| formula | symmetry | system | theory | remark | result |
|---|---|---|---|---|---|
| Mg2RuCoSb2 (magnesium ruthenium cobalt antimonide) | No. 15 | neutral cobalt vacancy, 24-atom cell | SOGGA | - | average DOS within approximately ±0.4 eV of the Fermi level 0.591 states/eV per atom; M_tot per cell 0.001 Bohr magnetons; maximum local spin moment 0.001 Bohr magnetons |
| PtCuZn3Sn2 | P63/mmc | Mg substituting for Sn, 1 in 12 | PBEsol | doubtful | substitution energy -0.6 eV |
| NiAuTe4 (nickel gold telluride) | No. 10 | arsenic incorporated on the gold sublattice, 1 in 4 | r2SCAN | - | a 5.284 Å; cell length b 3.988 Å; lattice parameter c 7.203 Å; average distance from the dopant site to its 6 nearest neighbors 2.874 Å; relative change in mean atomic volume -3.307 % |
| Sr2Pt3Ga4Sn | P-4m2 | neutral Ga vacancy (site 1 of 3), 30-atom cell, from the pure elements | r2SCAN | - | defect formation energy 1.7 eV |
| In2PBi | I-42d | (110) surface, 6.7 Å film | r2SCAN | - | surface energy γ 0.5 J/m2 |
| LiPbBr3 (lithium lead bromide) | No. 11 | sodium incorporated on the lithium sublattice, 1 in 6 | r2SCAN+SOC | doubtful: it includes the strain energy of another functional's geometry | substitution energy 0.1 eV |
| LaAt3 | Cmcm | - | PET-MAD-S 1.6+D3(BJ) (machine-learned potential) | - | formation energy from the elements -1.6 eV atom⁻¹ |
| Ta5NbTe8 | Pm | - | PBEsol | - | cell volume per atom 25 A^3/atom |
| YAu3 | Pmmn | Ga substituting for Au (site 1 of 2), 1 in 24 | PBEsol | - | average DOS within approximately ±0.4 eV of the Fermi level 0.357 states/eV per atom |
| Al3PAs2 | P63mc | Si substituting for As (site 1 of 2), 1 in 16 | HSE06 | doubtful | M_tot per cell 0.000 Bohr magnetons; maximum local spin moment 0.000 Bohr magnetons |
| PbSi2Ge2O9 | No. 40 | - | PBEsol | - | cell volume per atom 13 A^3/atom |
| ScHfRuCo | P4mm | - | PBEsol | doubtful | maximum local spin moment 0.331 Bohr magnetons |